ordered Ba0.875Sr0.125TiO3 (space group I4mm, #107)
functional: Meep, on r²SCAN with the gap of HSE06
efficiency of a flat lens's zone at 532 nm: 45 %

ordered Mg0.4Cd0.2Zn0.4Se (space group Imm2, #44), carriers: holes, per-atom: 0.05
functional: DFT-PBEsol
superconducting temperature with 0.05 holes per atom: 0.0 K
superconducting temperature by anisotropic theory with 0.05 holes per atom: 0.0 K
electron-phonon coupling λ with 0.05 holes per atom: 0.20
logarithmic mean energy of the phonons that couple with 0.05 holes per atom: 9.0 meV

Hf2Ba3O7 (space group I4/mmm, #139), temperature: 300, grain: 20, mass of: Hf, mass: 91.2
functional: Boltzmann equation in r²SCAN, with Hf's mass set to 91.2
mean lattice thermal conductivity at 300 K by the Boltzmann equation in r2SCAN, with one element's mass changed: 4.19 W/(m K)
lattice thermal conductivity in its best direction at 300 K by the Boltzmann equation in r2SCAN, with one element's mass changed: 4.97 W/(m K)
lattice thermal conductivity in its worst direction at 300 K by the Boltzmann equation in r2SCAN, with one element's mass changed: 2.63 W/(m K)
ratio of the best direction's lattice thermal conductivity to the worst's at 300 K by the Boltzmann equation in r2SCAN, with one element's mass changed: 1.89
mean lattice thermal conductivity with one isotope of each element at 300 K by the Boltzmann equation in r2SCAN, with one element's mass changed: 4.20 W/(m K)
mean width of the phonons, as a share of their frequency, at 300 K by the Boltzmann equation in r2SCAN, with one element's mass changed: 3.01 %

K3SbO4 (space group P2/c)
functional: r²SCAN+rVV10
density: 3.96 g/cm³
energy above competing phases: 25 meV/atom
cohesive energy: 3.88 eV/atom

Nd3S4 (space group I4/mmm, #139)
functional: DFT (r2SCAN)
density: 4.98 g/cm³
energy above competing phases: 68 meV/atom
states at Fermi level: 0.24 per eV per atom
experiment: Nd3S4 (I-43d): density 5.91 g/cm³ (pycnometry)

SnCuCa (space group Imm2, #44)
functional: DFT (r2SCAN)
shear modulus: 38 GPa
Young's modulus: 94 GPa

Zn4NiPr (space group P-6m2, #187)
functional: DFT (r2SCAN)
remark: 4f moments left out
net moment: 0.0 μB/atom

PaEuS4 (space group I4_1/amd, #141)
functional: DFT (r2SCAN)
volume: 23 Å³/atom